DD-PBE0 on HSE06 geometries predicts that C on O's site in monoclinic ZrO2 (space group P21/c) (charge +3, spin 1/2, on the O site with 3 Zr at a mean 2.09 Å, about C1 symmetry, nucleus: Zr with 6 O at 2.06 to 2.21 Å and 1 C at 2.33 Å, 2.33 Å from the atom with the most spin) has a ⁹¹Zr quadrupole coupling constant CQ of 39.1 MHz and a site spin magnetisation (Voronoi-cell integration) of 0.111 electrons.